LiIn2AlCl6 in Fm-3m / DFT (PBEsol) / bulk modulus B0: 31 GPa